| crystal | system | theory | remark | result |
|---|---|---|---|---|
| freestanding (101)-oriented Hf0.5Zr0.5O2 thin film 6 cation layers thick, cut from the ferroelectric orthorhombic Pca2_1 phase | polar axis c, Hf and Zr in alternate planes, with 1 × (OH⁻ added on the positive face and H⁺ added on the negative face) per 37 Å² cell | LDA on r²SCAN+rVV10 geometries | not checked against measurements; the bare film is only metastable | formation energy per pair of surface charges from the clean film and H2O (negative when energetically favoured) -3.406 eV |
| a free-standing (001) film of 6 cation layers cut from tetragonal (P42/nmc) ZrO2 | indexed on a 3.6 × 3.6 × 5.2 Å cell, with 1 NH3 taken up on each face per 26 Å² cell | LDA on r²SCAN+rVV10 geometries | not checked against measurements; the film left that phase as it relaxed, and what it became depends on the search; the bare film is only metastable | total-energy change on adsorption per NH3 added to the pristine slab (negative if stabilizing) -1.740 eV |